Simulation summary

1. additional potassium atom in the amorphous Sc$_{2}$O$_{3}$ matrix, charge state q = +1, arithmetic mean over cells: DFT (r2SCAN) (remark: a learned potential made the glass) Bader charge of K at the transition state of migration 0.74 e, total magnetic moment at the transition state of migration 0.0 μ_B, nearest-neighbour distance of K at the migration saddle point 2.25 Å, distortion energy of the amorphous matrix at the saddle point for migration 2.63 eV
2. amorphous 1:3:2 indium-gallium-zinc oxide, O vacancy holding one H (charge 0; as H on metal; the missing O was bonded to 1 In and 2 Ga; nearest metals Ga at 1.8 Å, Ga at 2.0 Å, In at 2.4 Å, Zn at 3.3 Å and In at 3.6 Å): LAK on r2SCAN geometries (remark: not checked against measurements; a learned potential made the glass; this form is never the stable one in HSE06) rms width of the whole ESR spectrum from In, Ga and H hyperfine coupling 694.5 mT, rms EPR linewidth ΔB$_{rms}$ (whole pattern, In, Ga and H hyperfine structure, top-contributing nucleus left out) 10.9 mT, participation ratio (PR) of the spin density as a fraction of a roughly 170-atom cell 0.027
3. diffusion of the pair of substitutional Cl and a vacancy on Ru sites along the Σ9 (221)[1-10] symmetric tilt grain boundary in CsCl-type RuAl: DFT (r2SCAN) (remark: not checked against measurements) diffusion barrier along [1-10] 2.75 eV, diffusion barrier along [11-4] 4.26 eV, lowest-direction migration energy relative to bulk 0.46 eV, migration barrier in the easiest direction minus the bulk's, plus the segregation energy -2.51 eV
4. non-crystalline InGaZnO$_{4}$ formed by cooling at 3 kelvin per picosecond, Zn atom (bonded to 4 O; 3.83 Å from the defect) at an O vacancy (charge +2; the missing O was bonded to 3 Ga; nearest metals Ga at 1.6 Å, Ga at 2.1 Å, Ga at 2.7 Å, Ga at 2.7 Å and In at 3.2 Å): DFT (r2SCAN) (remark: such values missed their lab check; a learned potential made the glass; includes a lasting rearrangement of the glass) QCC C_Q for Zn-67 15.2 MHz, quadrupole asymmetry parameter η 0.65
5. MgZnO2 (Pmc21) with H on 3.12% of the O sites (1.3×10²¹ cm⁻³), ordered alloy, periodic array of neutral dopants, site beside 2 Mg and 2 Zn, at the undoped r2SCAN lattice, site symmetry m, no spin-orbit coupling: DFT (r2SCAN) (remark: the same calculation in HSE06 missed its lab check; another form is close in energy, and other methods may prefer it) calculated Δ(E$_{C}$ − E$_{V}$) of the pristine host with the same density n of jellium-compensated electrons -0.030 eV, increase in the optical gap ΔE$_{g}$,opt (undoped host, equal electron density in jellium) 1.085 eV, m*$_{opt}$ (undoped host + jellium, same electron concentration) 0.505 m0, unscreened plasma energy ħω_p of the undoped host at the same electron density in jellium 1.90 eV
6. NH$_{3}$-promoted aqueous hydrolysis of the Si-Si bond of SiHF$_{2}$-SiH$_{3}$ (Si cluster model), 3 additional explicit H₂O, etchant at 1 mol L⁻¹, alternative pathway (associative) rather than the lowest found: ωB97M-V/C-PCM//B3LYP-D4 (remark: this method missed its lab check) maximum Gibbs energy rise from the reactants or any minimum to a later transition state at 25 °C 54.1 kJ/mol
7. the gas-phase dissociation VEt3(OH) → VEt3 + OH: B2GP-PLYP-D3(BJ)//ωB97X-D3(BJ) (remark: not checked against measurements) bond dissociation energy at 0 K 4.53 eV
8. amorphous 1:4:1 indium-gallium-zinc oxide, O atom (of a hydroxyl; neighbours Ga at 1.94 Å (which has 5 O), Ga at 1.95 Å (5 O); H at 0.969 Å; 0.97 Å from the defect) at interstitial H (charge +1; as a hydroxyl; nearest metals Ga at 2.5 Å, Ga at 2.6 Å, Ga at 2.6 Å, Ga at 3.1 Å and Ga at 3.2 Å), broadening = 1 eV, energy calibrated to expt. ZnO peak: r2SCAN with a full core hole (remark: not checked against measurements; a learned potential made the glass) oxygen K-edge photoabsorption cross section at peak 1 of 3 1.39 Mb, O K-edge absorption cross section at the 2nd of 3 peaks 0.87 Mb, maximum cross-section of the 3rd of 3 peaks in the O K-edge absorption spectrum 0.64 Mb
9. bare Ge(100), with buckled dimers (p(2×2)), reacted GeCl4 (split into Cl2Ge (on Ge) and 2 × Cl (on Ge)), coverage 0.78 per nm²: r2SCAN on r2SCAN+rVV10 geometries (remark: other products may be lower) vacuum-level shift upon adsorption (vs. the adsorbate-free surface) 0.34 eV
10. ordered AlSb$_{0.75}$As$_{0.25}$ [P-43m], Te on the As site (TeAs), alloy with an ordered atomic arrangement: HSE06 + a hydrogenic model with r2SCAN's band mass (remark: spin-orbit coupling matters here, and is left out; this method missed its lab check) (1+/0) thermodynamic transition level above the valence band edge 1.40 eV, (1+/0) thermodynamic transition level below the conduction band edge 0.02 eV
11. amorphous Ga2O3, O atom (bonded to 3 Ga; 3.44 Å from the defect) at an O vacancy (charge +2; the missing O was bonded to 3 Ga; nearest metals Ga at 1.9 Å, Ga at 2.4 Å, Ga at 2.7 Å, Ga at 3.0 Å and Ga at 3.2 Å): DFT (r2SCAN) (remark: not checked against measurements; a learned potential made the glass; without the cell's charged background, about 0.2 eV higher per unit of positive charge; with the core hole its sign may differ) initial-state ΔBE(O 1s) vs. the O mean in the defect-free film 0.21 eV, defect-induced initial-state shift in the O 1s binding energy of the same atom 0.43 eV
12. vdW heterojunction of 1L MgCl$_{2}$ on 1L PtS$_{2}$ with antiparallel AbC-BaC stacking order, stacking listed bottom to top, anions in uppercase, layers strained to a common in-plane lattice constant: rev-vdW-DF2 (remark: not checked against measurements) calculated E$_{gap}$ 1.7 eV
13. corundum (Al$_{2}$O$_{3}$), C-Ca pair (CAl–CaAl), charge -1, spin 1/2, about C1 symmetry, nucleus: Ca with 6 O at 2.06 to 2.37 Å, part of the defect, 3.18 Å from the atom with the most spin: hybrid DFT (HSE06) (remark: the isotropic part lacks core polarization) isotropic hyperfine coupling constant a$_{iso}$ of ⁴³Ca -1.70 MHz, anisotropic ⁴³Ca hyperfine constant b (A∥ = a + 2b) -0.37 MHz
14. β-Si3N4 [P63/m], O on N's site next to a vacancy of N, on the N site with 3 Si neighbours at a mean 1.73 Å and the N site with 3 Si neighbours at a mean 1.74 Å, net spin 1 μB at charge -1 and 0 μB at charge -2: hybrid DFT (HSE06) (1-/2-) thermodynamic transition level above the valence band edge 4.20 eV, (1-/2-) thermodynamic transition level below the conduction band edge 1.57 eV
15. gaseous ZrCl4(NHMe2), name: tetrachloro(dimethylamine)zirconium: binary-encounter-Bethe (BEB) theory on G0W0 levels//ωB97X-D3(BJ) (remark: not checked against measurements) total EI cross section (12 eV) 0.323 Å², total EI cross section (15 eV) 3.67 Å², total EI cross section (20 eV) 10.0 Å², total EI cross section (30 eV) 18.5 Å², total EI cross section (50 eV) 25.2 Å², total EI cross section (70 eV) 26.5 Å²
16. ordered Ga$_{0.75}$Al$_{0.25}$P [P-43m], Hf on the Ga site (HfGa), atomically ordered alloy, growth limit most favourable to defect formation, hafnium and gallium chemical potentials of -1.82 and 0 eV, respectively, measured from the elements: r2SCAN with HSE06 band edges + a polaron self-interaction correction (remark: not checked against measurements) defect formation energy of the 0 charge state for E$_{F}$ at the valence band edge 2.78 eV
17. monoclinic HfO$_{2}$, Ca-Cu pair (Ca$_{Hf}$–Cu$_{i}$), spin-1/2 center with charge +2 and roughly C1 symmetry: PBEsol on HSE06 geometries combined contribution of all calcium atoms to the net spin magnetisation 0.01 electrons, combined contribution of all copper atoms to the net spin magnetisation 0.00 electrons, combined contribution of all hafnium atoms to the net spin magnetisation -0.03 electrons, combined contribution of all oxygen atoms to the net spin magnetisation 1.02 electrons
18. slab of Si$_{0.5}$Ge$_{0.5}$(100)-(2×1) with each dimer atom capped by a single H and HF subsequently added at an areal density of 3.3 nm⁻², recoil ejection of F from the surface, outermost F coordinated to 1 Si of the surface, kicked straight out along the normal, lateral cell area 1.22 nm², 0 K: r2SCAN molecular dynamics (remark: not checked against measurements) threshold recoil energy 8.17 eV, threshold recoil energy as a multiple of the removal energy without relaxation 1.22
19. aqueous [VO$_{2}$(C$_{2}$H$_{5}$NO$_{2}$)$_{2}$(H$_{2}$O)]⁺ ion, trigonal bipyramidal, singlet, ligand bound by 2 carboxyl O, protonated at amine N ×2; ligand, in any protonation state: glycinate: B3LYP-D4/C-PCM with no outer waters shortest V–ligand bond distance among the carboxyl O donors 1.974 Å, longest V–O(carboxyl) bond length 1.981 Å, V–O$_{oxo}$ distance 1.611 Å, d(V–OH2) 2.127 Å
20. single Ir impurity atom in low-density glassy SiO$_{2}$, defect charge -1, E$_{F}$ at mid-gap, mean over cells (lowest-energy site in each): r2SCAN+rVV10 on r2SCAN geometries (remark: not checked against measurements; the glass is a bond-switching model) solution energy referenced to bulk Ir 5.98 eV, dissolution energy with respect to a free Ir atom -1.59 eV
21. TaP [I4$_{1}$md], freestanding (001) thin film (t = 1.14 nm), 8-atomic-layer asymmetric slab, ordered F adsorption on the Ta-terminated top side at 9 × 10¹⁴ atoms/cm², 300 K, conduction along the high-conductance in-plane <100> axis: DFT (r2SCAN) (remark: not checked against measurements) ballistic conductance per unit width for a Fermi level shift of -0.2 eV 8.81 G₀/nm, ballistic conductance per unit width for a Fermi level shift of -0.1 eV 7.79 G₀/nm, ballistic conductance per unit width for a Fermi level shift of +0.1 eV 6.34 G₀/nm, ballistic conductance per unit width for a Fermi level shift of +0.2 eV 4.74 G₀/nm
22. MoSi2 [I4/mmm], Co migration by the vacancy mechanism, on Si's site, paired with a vacancy of Si: RPBE on r2SCAN geometries (remark: not checked against measurements; an upper bound; activation energies built on it missed their lab check) migration barrier within the (001) plane 0.52 eV, upper bound on the barrier to 3D long-range migration, E$_{m}$ 2.02 eV
23. isolated In adatom at the A-type step (square microfacet) of Au(111): transition-state theory on PBEsol with r2SCAN+rVV10's prefactor (remark: the same calculation in r2SCAN+rVV10 missed its lab check on barriers) rate constant k(25 °C) per path for descent of the step by hopping 7.4e+09 s⁻¹, rate constant k(100 °C) per path for descent of the step by hopping 1.9e+10 s⁻¹
24. surface reaction Si$_{2}$Cl$_{6}$(ads) → 2 SiCl$_{3}$(ads) on Si-terminated NiSi$_{2}$(111) with 5.2 CO per nm² coadsorbed, surface cell area 1.15 nm²: RPBE//rev-vdW-DF2 (remark: only an estimate, as no saddle converged; the clean surface's value is doubtful; it binds differently on the clean surface) change in apparent activation energy relative to the clean surface, both measured from the gas phase 0.31 eV